Computed values

ordered Sc$_{0.875}$Ga$_{0.125}$N in R-3m
functional: PET-OMat-S (machine-learned potential)
single-crystal elastic constant C44: 103.2 GPa

CHf$_2$S MAX phase
functional: rSCAN
remark: doubtful: it includes the strain energy of another functional's geometry
formation energy: -1.56 eV atom⁻¹

SrCaTi2O6 in P4/mmm, at 2.5 GPa
functional: PET-OMat-S (machine-learned potential)
average volume per atom: 11.8 Å³ per atom

C$_5$Ge$_2$Si$_5$ in P3m1
functional: r²SCAN+rVV10
electronic density of states near the Fermi level (within about 0.4 eV): 0.197 states/eV per atom

Co3NiSi8 in Cmmm, -1.6% biaxial strain in the (001) plane
functional: PET-MAD-S 1.6 (machine-learned potential)
E$_{strained}$ − E$_{unstrained}$: 6.537 meV atom⁻¹
avg. in-plane stress (+ = tension): -5.461 GPa

MoNi$_8$V$_3$ in C2/m, +3.6% shear strain between [001] and [010]
functional: MACE-MPA-0 (machine-learned potential)
E$_{strained}$ − E$_{unstrained}$: 6.166 meV atom⁻¹
shear stress τ: 4.662 GPa

1T-vanadium disulfide in P-3m1
functional: PBE
magnetic moment: 0.22 μ_B/atom

Ag$_5$CuSn$_2$ in Pmm2
functional: PBEsol
maximum distance from Sn to its first-shell neighbors: 2.988 angstrom

MoO$_8$V$_3$ in C2/m, +1.5% biaxial strain in the (001) plane
functional: PBEsol
electronic density of states near the Fermi level (within about 0.4 eV): 0.603 states/eV per atom
spin polarisation near the Fermi level: 44.49 %
maximum atom-resolved spin moment: 0.947 Bohr magnetons
E$_{strained}$ − E$_{unstrained}$: 3.252 meV atom⁻¹
avg. in-plane stress (+ = tension): 3.659 GPa

As$_2$AuCoS$_2$ in P2$_1$, -3% biaxial strain in the (010) plane
functional: PET-OMat-S (machine-learned potential)
average volume per atom: 16.7 Å³ per atom

cubic titania in Fm-3m
functional: PBEsol
bulk elastic modulus: 270 GPa
observed: TiO2 (rutile, P42/mnm): bulk modulus = 215 GPa

BaO$_7$Pb$_2$Zr in Imma
functional: LAK
effective mass of electrons: 0.30 m0